Simulation summary

Within r2SCAN+rVV10 with HSE06 band edges, a LaZn(111)/tetragonal germanium dioxide (101) stack (remark: this method failed a lab check: a barrier's change between two metals on one substrate) is found to have a barrier height ΦBn of -0.182 eV and a barrier height ΦBp of 3.93 eV.